r²SCAN+rVV10 predicts that Au on Cd's site in wurtzite CdS (space group P63mc) has an unpaired-electron count n_unp at a net charge of 0 of 1 and an unpaired-electron count n_unp at a net charge of -1 of 0.0.
RPBE//rev-vdW-DF2 predicts that the reaction Ni(CH2CHCH2)(Cp)* → Ni(CH2CHCH)(Cp)* + H* on Ni-terminated δ-Ni2Si(100) (axes b < a < c) precovered with 13.4 Si per nm² (simulation cell of 1.05 nm² in the surface plane) (remark: the surface itself rearranges; it binds differently on the clean surface) has a TS energy shift, covered minus clean surface, gas-referenced of 1.38 eV.
transition-state theory on ωB97M-V//r²SCAN+rVV10 predicts that the ligand transfer F* + B(OCH3)3 → OCH3* + BF(OCH3)2, which hands OCH3 to a top Hf atom (originally bonded to 5 F and 3 O) on fluorinated monoclinic HfO2(-111) surface at a F coverage of 18.3 nm⁻² (lateral cell area of 1.31 nm²) (remark: r2SCAN+rVV10 missed its lab check on barriers; a higher saddle may lie on the way; the barrier may be largely the molecule's release from another site; the starting site has a lower form; the surface is metastable, as it has a lower form) has a base-10 logarithm of the forward rate per unoccupied site in s⁻¹, from the gas at 1 Torr, 150 °C of -1.1, a base-10 logarithm of the forward rate per unoccupied site in s⁻¹, from the gas at 1 Torr, 250 °C of -1.0, a base-10 logarithm of the forward rate per unoccupied site in s⁻¹, from the gas at 1 Torr, 350 °C of -0.9, a log10 of the unimolecular rate constant in s⁻¹ at 150 °C, adsorbed state to transition state of 2.1, a log10 of the unimolecular rate constant in s⁻¹ at 250 °C, adsorbed state to transition state of 4.3 and a log10 of the unimolecular rate constant in s⁻¹ at 350 °C, adsorbed state to transition state of 5.8.
PBE0-D3(BJ)/SMD//B3LYP-D4 gives the aqueous-phase hydrolysis of the Ta-O linkage by H3O⁺ in the TaO(OH)2-OTaO(OH)2 cluster representing Ta2O5 (extra explicit H2O: 6, etchant: 1 mol/L, reaction type: hydrolysis) (remark: this method missed its lab check; the change with temperature is unreliable; the metal has fewer neighbors than in many solids, so may react far more easily than its film; the metal may hold too few waters; ωB97M-V's barriers on metals are below measured ones; forms with a further bridge, which can be much lower, were left out) a log10 k (Eyring, per bond, k in s⁻¹, 80 °C, 1 M etchant) of 4.0 and a log10 k (Eyring, per bond, k in s⁻¹, 160 °C, 1 M etchant) of 5.6.
r²SCAN on r²SCAN+rVV10 geometries predicts that a Cl atom (in Cl5Si2; bonded to Si; one of 5 alike) of the adsorbed product of the step O-H* + Si2Cl6 → O-Si(SiCl3)Cl2* + HCl (SiCl3 = trichlorosilyl) on hydroxylated anatase TiO2(001) at a terminal OH coverage of 4.7 nm⁻² (adsorbed at an areal density of 0.78/nm²) (remark: the real surface's full reconstruction is left out; the product may have lower forms) has an atoms-in-molecules (AIM) charge on Cl in the ground state of -0.73 e, a net Bader charge of the core-ionized chlorine atom, core-hole charge included of 0.03 e, an extra electrons in the adsorbate's Bader volumes with the core hole relative to the ground state (overestimate of charge transfer) of 0.09 and a spread of initial-state Cl 2p3/2 binding-energy shifts over like sites (maximum minus minimum) of 0.23 eV.
r²SCAN gives interstitial oxygen near the interface between amorphous HfO2 and the underlying amorphous InGaZn4O7 (a-InGaZn4O7 at 0.1 Å from interface 2, charge state +2: 2 O, charge state -2: 1 Ga + 1 Hf + 1 Zn) (remark: one site in one model; a metastable level in HSE06; the glass itself may hold the carrier; the same calculation in HSE06 missed its lab check) a (0/-1) charge transition level above the a-InGaZn4O7 VBM of 1.15 eV.
LDA gives tetragonal (P42/nmc) Hf0.5Zr0.5O2 with Mg on 6.25% of the cation sites and compensating vacancies on 3.12% of the O sites (clamped to the polar phase's (111) plane at +2% biaxial strain, in its own lowest orientation, one quasi-random Hf15Zr15Mg2O62 cell) (remark: the same calculation in r2SCAN+rVV10 missed its lab check; the tetragonal cell is distorted, and is tetragonal only on average) an energy referenced to the polar Pca21 film of -21.0 meV per formula unit.
HSE06 on r²SCAN geometries gives an O atom (bonded to 2 In and 2 Ga; 2.80 Å from the defect) at an O vacancy holding one H (charge +1; as H on metal; the missing O was bonded to 2 Ga; nearest metals Ga at 1.8 Å, Ga at 2.0 Å, Ga at 2.7 Å, In at 3.3 Å and In at 3.6 Å) in amorphous InGaO_x (In/Ga = 1/2) (remark: such values missed their lab check; a learned potential made the glass) a ¹⁷O quadrupole coupling constant (C_Q) of -3.29 MHz.
detailed balance with unit sticking on optB88-vdW//rev-vdW-DF2 gives Al(CH3CH(CH2)CH3)I2 adsorbed on Al/Cu-terminated η2-CuAl(001) (axes b < c < a) (remark: the same calculation in rev-vdW-DF2 missed its lab check on binding energies) a log10 of the rate constant for desorption in s⁻¹ at 200 °C of -8.8, a log10 of the rate constant for desorption in s⁻¹ at 300 °C of -4.2 and a log10 of the rate constant for desorption in s⁻¹ at 400 °C of -0.9.
r²SCAN+rVV10 predicts that the reaction Sn-O-H* + ZnEt2 → Sn-O-ZnEt* + C2H6 (next cycle's ligand exchange; following O-H* + SnCl4 → O-SnCl3* + HCl and then O-SnCl3* + H2O → O-SnCl2(OH)* + HCl and then O-SnCl2(OH)* + H2O → O-SnCl(OH)2* + HCl and then O-SnCl(OH)2* + H2O → O-Sn(OH)3* + HCl; the grafted Sn is bonded to one O and one OH of the surface) on α-cristobalite SiO2(101) at a hydroxyl coverage of 4.9 nm⁻² (one OH per silanol Si) (periodic cell with a 1.63 nm² cross section) (remark: the starting surface has a lower form) has a ΔE_ZPE for the forward barrier from the adsorbed state of -0.12 eV, a zero-point energy correction to the transition-state energy relative to the separated reactants of -0.09 eV, a ZPE contribution to the adsorption energy of the intact reactant of 0.03 eV and a vibrational zero-point energy of the separated products relative to the separated reactants of 0.02 eV.
HSE06 gives Rh on Ga's site in luzonite Ga3AlAs4 (space group P-43m) (an ordered alloy) (remark: less sure for a partly filled d or f shell) a (+/0) thermodynamic transition level above the valence band edge of 0.40 eV, a (+/0) thermodynamic transition level below the conduction band edge of 1.27 eV, a (0/-) thermodynamic transition level above the valence band edge of 0.77 eV and a (0/-) thermodynamic transition level below the conduction band edge of 0.90 eV.
PBEsol on HSE06 geometries predicts that the (Ti(Zr) + C(O)) complex in monoclinic zirconia (space group No. 14) (charge +1, spin 1/2, on the O site with 3 Zr at a mean 2.09 Å, about C1 symmetry, nucleus: Ti with 1 C at 1.97 Å and 6 O at 1.98 to 2.28 Å, part of the defect, 1.97 Å from the atom with the most spin) (remark: transition-metal guests' couplings missed their lab check; this charge is never the stable one; the orbital term is left out, and may be large) has a dipolar hyperfine constant T for ⁴⁷Ti (A∥ = a_iso + 2T) of 2.92 MHz.